Calculated properties

Calculations on Bi₂TeSe₂ (Cm, no. 8) with SCAN+rVV10 yield a formation energy of -0.24 eV atom⁻¹. Experimentally, Bi2TeSe2 (R-3m) has a formation enthalpy of -128 kJ/mol.
Calculations on Y₆Pd₄MgGa (I4/mmm, no. 139) with optPBE-vdW yield a formation energy of -0.73 eV atom⁻¹.
With optB86b-vdW, we obtain for Y₃Ru₂In (P4/mmm, no. 123) (remark: doubtful: it includes the strain energy of another functional's geometry) a formation energy of -0.42 eV atom⁻¹.
Calculations on Sn₂TiTe₂Se₄ (C2/m, no. 12) with HSE06 (remark: doubtful: it includes the strain energy of another functional's geometry) yield a formation energy of -0.47 eV atom⁻¹.
Calculations on Cd₄ZnSe₂Te₃ (Imm2, no. 44) with BEEF-vdW (remark: doubtful: it includes the strain energy of another functional's geometry) yield a formation energy of -0.50 eV atom⁻¹.
With BEEF-vdW, we obtain for V₂CoNi₅ (I4/mmm, no. 139) (remark: doubtful: it includes the strain energy of another functional's geometry) a formation energy of -0.15 eV atom⁻¹.
Calculations on CuCrSnSe4 (Imma) with PET-OMat-S (machine-learned potential) yield a formation energy of -0.41 eV atom⁻¹.
Calculations on CaPt2GaSn (P4/nmm) with r²SCAN+SOC (remark: doubtful: it includes the strain energy of another functional's geometry) yield a formation energy of -0.82 eV atom⁻¹.
With PBEsol, we obtain for AlIn₃P₄ (Cmce, no. 64) a formation energy of -0.03 eV atom⁻¹.
Calculations on Zr5Fe4Rh (P4/mmm) with HSE06 (remark: doubtful: it includes the strain energy of another functional's geometry) yield a formation energy of -0.17 eV atom⁻¹.
Calculations on Ba4SiGe7 (R3) with LDA (remark: doubtful: it includes the strain energy of another functional's geometry) yield a formation energy of -0.55 eV atom⁻¹.
Calculations on BaAs3 (P21/c) with r²SCAN+D3(BJ)-ATM yield a formation energy of -0.77 eV atom⁻¹.
With r²SCAN+D3(BJ), we obtain for TiSn₂TaSe₅S₃ (Pm, no. 6) a formation energy of -0.81 eV atom⁻¹.
With PET-OMat-S (machine-learned potential), we obtain for CdZn3Se3Te (P3m1) a formation energy of -0.58 eV atom⁻¹.
With r2SCAN, we obtain for NbPd₃Zn₂ (P4/mmm, no. 123) a formation energy of -0.51 eV atom⁻¹.
With r2SCAN, we obtain for MgSc₃Pd₂ (P4/mmm, no. 123) a formation energy of -0.63 eV atom⁻¹.
Calculations on Sc₄Ag₂InAl (R3̄m, no. 166) with PET-OMat-S (machine-learned potential) yield a formation energy of -0.37 eV atom⁻¹.
Calculations on Sc₂S₂BrI (Pmm2, no. 25) with rVV10 yield a formation energy of -1.98 eV atom⁻¹.
With WC, we obtain for Mn₂Rh₃Ge (P3̄m1, no. 164) (remark: doubtful: it includes the strain energy of another functional's geometry) a formation energy of -0.37 eV atom⁻¹.
With PET-OMat-S (machine-learned potential), we obtain for RhSn₄ (P4/nbm, no. 125) a formation energy of -0.26 eV atom⁻¹.
Calculations on Mg₂Hg₄MnZnTe₈ (I4̄2m, no. 121) with HSE06 yield a formation energy of -0.56 eV atom⁻¹.
Calculations on MgZrPd₂ (Fm3̄m, no. 225) with PBEsol yield a formation energy of -0.69 eV atom⁻¹.
With rMS-RPBEl, we obtain for NbMoO₄ (I4̄m2, no. 119) (remark: doubtful: it includes the strain energy of another functional's geometry) a formation energy of -1.96 eV atom⁻¹.
Calculations on Tl₂SnF₂Br₃Cl (Cm, no. 8) with rev-vdW-DF2 yield a formation energy of -1.46 eV atom⁻¹.
Calculations on Zr3RuRh2 (P-3m1) with r2SCAN yield a formation energy of -0.76 eV atom⁻¹.
With PBEsol+D3(BJ), we obtain for Ga2TeSe4 (I4/m) a formation energy of -0.41 eV atom⁻¹.
With LDA, we obtain for SrCaIn₂Al₂TeSe₇ (P1, no. 1) (remark: doubtful: it includes the strain energy of another functional's geometry) a formation energy of -1.09 eV atom⁻¹.
With r2SCAN, we obtain for Ta₈HfVB₁₂ (C2/m, no. 12) a formation energy of -0.85 eV atom⁻¹.
With LDA, we obtain for Ti₃Te₂Se₂ (Pm, no. 6) (remark: doubtful: it includes the strain energy of another functional's geometry) a formation energy of -1.03 eV atom⁻¹.
With HSE06, we obtain for CoRh₃Cu₄Al₈ (Imm2, no. 44) (remark: doubtful: it includes the strain energy of another functional's geometry) a formation energy of -0.72 eV atom⁻¹.
Calculations on Si₂GeC₃ (Cm, no. 8) with PET-OMat-S (machine-learned potential) yield a formation energy of -0.05 eV atom⁻¹.
With PBEsol, we obtain for CsRbAu₂S₄ (P4/m, no. 83) a formation energy of -0.59 eV atom⁻¹.